Calculated properties

LaZnGa2Ge (I4mm) by PBEsol -> density of states within about 0.4 eV of the Fermi energy 0.377 states/eV per atom